beta-MoSi2, +2.4% biaxial strain in the (10-10) plane, other dimensions held / HSE / calculated direct gap Eg,dir: 1.101 eV / E(ε) − E(0): 26.59 meV atom⁻¹ / direction-averaged in-plane stress σip (positive for tension): 12.71 GPa
BaCe2Se3 (P-3m1) / GGA-PBEsol / C13: 46.77 GPa / C33: 91.97 GPa / C44: 56.37 GPa / largest single-site spin moment (m_max): 0.828 μB / isotropic Poisson ratio (VRH): 0.259 / polycrystalline P-wave velocity: 4.017 km s⁻¹
SrNbSbO6 (Cm), on the lattice of BaNbSbO6 / GGA-PBEsol / static relative permittivity: 13.9
In2Ga5As7 (I-4m2) / GGA-PBEsol / lowest optical phonon frequency at Γ (imaginary shown as negative): 39.84 1/cm / Tr(κL)/3 at room temperature: 15.49 W m-1 K-1 / κph(300 K) perpendicular to the c axis: 18.13 W m-1 K-1 / average κL at room temperature (isotopically pure): 15.60 W m-1 K-1
Ru2B3 (P63/mmc) / LDA / DOS near EF (about ±0.2 eV): 0.182 states/eV per atom
GaAl3BP5 (R3m), +2% biaxial strain in the (0001) plane, other dimensions held / GGA-PBEsol (remark: without LO-TO splitting) / highest optical phonon frequency at Γ: 708 1/cm
Ta2MoSi6 (C222) / MS-B86bl / DOS near EF (about ±0.2 eV): 0.312 states/eV per atom
YZrCu (P4/nmm) / r²SCAN / DOS near EF (about ±0.2 eV): 0.691 states/eV per atom
GaAl3N3P (Amm2) / GGA-PBEsol / volume: 12.7 A^3/atom
HgAu5Cu2 (I4/mmm) / MACE-MPA-0 (machine-learned potential) / volume: 17.1 A^3/atom
TaNbRu4Ir2 (I4/mmm) / SevenNet-0 (machine-learned potential) / Hill shear modulus: 52.70 GPa / Young's modulus E in the Hill approximation: 149.0 GPa / C11: 365.2 GPa / C12: 251.8 GPa / C13: 256.8 GPa / C33: 329.4 GPa
BaAuH3 (R3m) / HSE / volume: 16.5 A^3/atom